{"formula": "amorphous HfO2 with 6.7 F atoms/nm²", "case": "surface Hf atom (bonded to 5 O and F, and to Cl of the adsorbate; 3.4 Å below the adsorbate-free surface's top heavy atom) beside intact adsorbed TaCl5, surface coverage 0.84 nm⁻²", "xc": "PBEsol ΔSCF on r2SCAN+rVV10 geometries", "remark": "its lab check passed, but had no case like this; one small patch, and a learned potential made the glass; the surface is metastable, as it has a lower form; its calibration, in a metal, may not carry over; less sure for a transition metal in a compound", "core-level Hf 4f7/2 binding energy (from the vacuum level of the adsorbate-free surface, calibrated to one measured line) [eV]": 22.05}